{"compound": "ordered Hf0.4Zr0.6O2", "space_group": "I4/mmm", "system": "under biaxial strain of +3% in the (001) plane", "method": "DFT-PBE", "hole effective mass (harmonic mean over directions) [m0]": 0.711, "avg. in-plane stress (+ = tension) [GPa]": 16.14}
{"compound": "monoclinic InGaO3", "space_group": "C2/m", "system": "+3% biaxial strain in the (001) plane", "method": "DFT-PBEsol", "remark": "doubtful", "hole effective mass (harmonic mean over directions) [m0]": 1.851}
{"compound": "KInSe2", "space_group": "I-42d", "system": "+2% biaxial strain in the (001) plane, other dimensions held", "method": "DFT-PBE", "hole effective mass (harmonic mean over directions) [m0]": 0.649, "elastic strain energy [meV per atom]": 5.087, "avg. in-plane stress (+ = tension) [GPa]": 1.140}
{"compound": "Sc2InGaO6", "space_group": "P-3m1", "system": "+1.5% axial strain in the [11-20] direction", "method": "DFT-PBEsol", "hole effective mass (harmonic mean over directions) [m0]": 0.636}
{"compound": "ZnCd2WN4", "space_group": "Pc", "system": "under biaxial strain of -0.75% in the (001) plane", "method": "DFT-PBE", "hole effective mass (harmonic mean over directions) [m0]": 1.334}
{"compound": "cubic WO3", "system": "-4.5% axial strain in the [001] direction", "method": "DFT-PBEsol", "remark": "doubtful", "hole effective mass (harmonic mean over directions) [m0]": 1.681}
{"compound": "ordered Sn0.25Ge0.75Se", "space_group": "Pm", "method": "LAK", "hole effective mass (harmonic mean over directions) [m0]": 0.341}
{"compound": "SnGe3O8", "space_group": "Cmmm", "system": "+1.2% uniaxial strain along [010]", "method": "PBE+D3", "hole effective mass (harmonic mean over directions) [m0]": 1.395}
{"compound": "CSi2O6", "space_group": "C222", "method": "PW91", "remark": "doubtful", "hole effective mass (harmonic mean over directions) [m0]": 2.463}
{"compound": "NbO2", "space_group": "I41/a", "system": "under biaxial strain of -1.5% in the (001) plane", "method": "DFT-PBEsol", "remark": "doubtful: the gap is so narrow that the bands may be inverted", "hole effective mass (harmonic mean over directions) [m0]": 1.165}
{"compound": "rock-salt NaBr", "space_group": "Fm-3m", "method": "r²SCAN+D3(BJ)", "hole effective mass (harmonic mean over directions) [m0]": 1.021}
{"compound": "Cs2TlLaCl6", "space_group": "Fm-3m", "method": "DFT-PBE", "hole effective mass (harmonic mean over directions) [m0]": 0.624}
{"compound": "PbSi4C5", "space_group": "I-4", "method": "GFN1-xTB (tight binding)", "hole effective mass (harmonic mean over directions) [m0]": 0.948, "VRH shear modulus G [GPa]": 118.5, "VRH Young's modulus [GPa]": 292.9, "elastic tensor component C11 [GPa]": 318.1, "elastic tensor component C12 [GPa]": 105.5}
{"compound": "Li2TaNbS6", "space_group": "R3", "method": "DFT-PBEsol", "hole effective mass (harmonic mean over directions) [m0]": 0.717}
{"compound": "ordered WS1.25Se0.75", "space_group": "P3m1", "system": "under biaxial strain of -1% in the (0001) plane", "method": "DFT (r2SCAN)", "hole effective mass (harmonic mean over directions) [m0]": 0.883}
{"compound": "Mg3ZnSi4As8", "space_group": "P1", "method": "GLLB-SC", "hole effective mass (harmonic mean over directions) [m0]": 0.306}
{"compound": "ordered Mg0.5Zn0.5O", "space_group": "Ima2", "system": "+2.25% axial strain in the [010] direction", "method": "mBJ", "hole effective mass (harmonic mean over directions) [m0]": 1.341}
{"compound": "In2GaP3", "space_group": "Imm2", "system": "+1.5% uniaxial strain along [100]", "method": "PBE+D3", "hole effective mass (harmonic mean over directions) [m0]": 0.135, "elastic strain energy [meV per atom]": 1.550, "uniaxial stress σ (positive in tension) [GPa]": 1.368}
{"compound": "ordered Cd0.75Hg0.25Te", "space_group": "Pm", "system": "+1.5% axial strain in the [010] direction", "method": "DFT-PBE", "remark": "doubtful: the gap is so narrow that the bands may be inverted", "hole effective mass (harmonic mean over directions) [m0]": 0.069}
{"compound": "InGa3Se2S2", "space_group": "P3m1", "method": "optB88-vdW", "hole effective mass (harmonic mean over directions) [m0]": 0.274}
{"compound": "AlBN2", "space_group": "P3m1", "system": "under 20 GPa pressure", "method": "DFT-PBEsol", "hole effective mass (harmonic mean over directions) [m0]": 1.005}
{"compound": "trigonal K3NaSe2O8", "method": "DFT (r2SCAN)", "remark": "doubtful", "hole effective mass (harmonic mean over directions) [m0]": 5.714}
{"compound": "matlockite (PbFCl)", "space_group": "P4/nmm", "method": "DFT-PBEsol", "remark": "doubtful", "hole effective mass (harmonic mean over directions) [m0]": 1.673}
{"compound": "KMgNiO6I", "space_group": "P312", "method": "DFT-PBEsol", "remark": "doubtful", "hole effective mass (harmonic mean over directions) [m0]": 3.698}
{"compound": "Li2CdSiO4", "space_group": "C2/m", "system": "under biaxial strain of -1.2% in the (001) plane", "method": "DFT-PBE", "hole effective mass (harmonic mean over directions) [m0]": 1.268, "elastic strain energy [meV per atom]": 1.960, "avg. in-plane stress (+ = tension) [GPa]": -2.666}
{"compound": "MgBeZn2S4", "space_group": "R3m", "system": "-1.2% axial strain in the [1-100] direction", "method": "DFT-PBEsol", "hole effective mass (harmonic mean over directions) [m0]": 0.518}
{"compound": "MgCd2HgS4", "space_group": "P1", "system": "P1-type order, 67% pairs of dissimilar atoms", "method": "DFT-PBEsol", "hole effective mass (harmonic mean over directions) [m0]": 0.384, "ΔE relative to the Cm configuration [meV per atom]": -0.498}
{"compound": "Ga4N3Cl3", "system": "2D form, uniaxially strained by -2% along a shortest lattice vector", "method": "PBE+D3(BJ)", "hole effective mass (harmonic mean over directions) [m0]": 2.107}
{"compound": "BaAl2TiO6", "space_group": "R32", "method": "DFT (r2SCAN)", "hole effective mass (harmonic mean over directions) [m0]": 1.002}
{"compound": "TiSiC2", "space_group": "P3m1", "system": "under biaxial strain of -0.75% in the (0001) plane", "method": "RPBE", "hole effective mass (harmonic mean over directions) [m0]": 0.339}
{"compound": "Sc2PbHfO6", "space_group": "R-3", "system": "under 3 GPa pressure", "method": "DFT-PBE", "remark": "doubtful", "hole effective mass (harmonic mean over directions) [m0]": 2.693}
{"compound": "SiO2", "space_group": "P6222", "system": "+0.5% uniaxial strain along [1-100]", "method": "DFT-PBE", "remark": "doubtful", "hole effective mass (harmonic mean over directions) [m0]": 3.056}